Calculated properties

Q: What does PET-OMat-S (machine-learned potential) give for Ir4Pd (space group C2/m)?
A: The formation energy is 0.1 eV/atom.

Task: estimate the PBEsol result for ordered PdTe0.75Se0.25S (space group P1).
Answer: hole mass (harmonic mean over directions) 0.907 m_e

Q: What does LDA give for the (001) surface of orthorhombic NiGe (space group Pnma) (5.8 Å film)?
A: The density of states within about 0.2 eV of the Fermi level is 0.570 states/eV per atom.

Q: What does r2SCAN give for TaNbW2S8 (space group Pmm2)?
A: The density of states within about 0.4 eV of the Fermi level is 0.387 states/eV per atom.

Q: What does revPBE give for the diamond cubic silicon (111) surface (space group Fd-3m) (film thickness: 18.8 Å, termination: H)?
A: The electron affinity is 3.8 eV.

Q: What does PBE+D3(BJ) give for a sheet of NbWSe4 (space group Cm) (3 layers)?
A: The cleavage energy is 0.7 J/m2.

Task: estimate the r2SCAN result for a neutral O vacancy (site 3 of 6) in Hf3ZrO8 (space group Amm2) (24-atom cell, from the pure elements).
Answer: formation energy 6.5 eV

Q: What does PET-OMat-S+D3(BJ) (machine-learned potential) give for Ti2PtNiSi2 (space group Pmc21)?
A: The formation energy is -1.0 eV/atom.

Q: What does r2SCAN+D3(BJ) give for ScCl3 (scandium chloride) (space group R-3)?
A: The lattice constant a is 6.350 Å and the lattice constant c is 17.55 Å.
When it is measured, a = 6.384, c = 17.78 Å (BiI3 type).

Task: estimate the PBEsol result for the GaAl2As2Sb (11-20) surface (space group P3m1) (d_slab = 6.2 Å).
Answer: mean distance to the nearest neighbour 2.488 Å, distance between the film's outermost nuclei 4.965 Å and shortest distance between two atoms 2.436 Å

Task: estimate the PBE result for the (11-20) surface of Sn2Si3C4Ge (space group P3m1) (3.4 Å film).
Answer: ionization energy 4.7 eV

Q: What does PBEsol give for a (10-10) film of AlN (about 8 Å thick)?
A: The computed smallest direct gap is 2.651 eV.

Task: estimate the r2SCAN result for ZrN (zirconium nitride) (space group P63/mmc).
Answer: density of states within about 0.4 eV of the Fermi level 0.256 states/eV per atom

Q: What does PBE give for ordered Cs0.25K0.75Br (space group Im-3m)?
A: The mean electronic relative permittivity is 2.845, the long-wavelength refractive index (mean over directions) is 1.687 and the birefringence (extraordinary less ordinary index) is 0.000.

Task: estimate the WC result for Nb substituting for Re in BaReO3 (space group Pm-3m) (12.5% Nb).
Answer: density of states within about 0.4 eV of the Fermi level 0.503 states/eV per atom

Q: What does MACE-MPA-0+D3(BJ) (machine-learned potential) give for Y6TaNbO14 (space group C2/m)?
A: The shear modulus (Hill average) is 89.07 GPa, the Young's modulus (Hill average) is 226.5 GPa, the highest zone-centre vibration of the computed cell is 831.2 cm⁻¹, the Poisson's ratio (Hill average) is 0.271, the longitudinal speed of sound in a polycrystal is 6.974 km/s and the transverse speed of sound in a polycrystal is 3.908 km/s.

Q: What does HSE06 give for BNbO4 (space group I41/amd)?
A: The computed widest gap near the Fermi level is 4.414 eV and the computed gap between filled and empty levels is 4.414 eV.

Q: What does PET-OMat-S (machine-learned potential) give for SnGe2CSi8 (space group Cm)?
A: The transverse speed of sound in a polycrystal is 3.851 km/s and the elastic Debye temperature is 468.5 K.

Task: estimate the PBEsol result for Te (tellurium) (space group Pm-3m).
Answer: lattice constant a 3.153 Å, density 6.760 g/cm³, mean distance to the nearest neighbour 3.153 Å and mean distance from Te to its 6 nearest neighbours 3.153 Å
Experimentally, Te (hexagonal-rhombohedral, P3121) has a density of 6.25 g/cm³.

Q: What does r2SCAN+D4 give for the (101) surface of bct C (space group I4/mmm) (8.6 Å film, hydrogen-capped)?
A: The ionization energy is 3.1 eV.

Q: What does PBE give for Cd6SeS2Te3 (space group P31m)?
A: The shear modulus (Hill average) is 13.85 GPa, the Young's modulus (Hill average) is 37.40 GPa, the highest zone-centre vibration of the computed cell is 245.2 cm⁻¹, the Poisson's ratio (Hill average) is 0.350, the longitudinal speed of sound in a polycrystal is 3.396 km/s and the transverse speed of sound in a polycrystal is 1.630 km/s.

Q: What does PBEsol give for a neutral Ga-on-In antisite defect (site 2 of 2) in ordered In0.75Ga0.25P0.5As0.5 (space group Amm2) (32 atoms per supercell)?
A: The mean outward shift of the defect site's first shell of neighbours is -0.135 Å and the largest shift of a host atom is 0.141 Å.

Task: estimate the PBEsol+D3(BJ) result for the (110) surface of GaSb (space group P4/mmm) (8.7 Å film).
Answer: density of states within about 0.2 eV of the Fermi level 0.422 states/eV per atom

Q: What does r2SCAN+D3(BJ) give for a neutral Ga monovacancy in α2-Ti3Ga (24 atoms per supercell)?
A: The computed gap between filled and empty levels is 0.000 eV.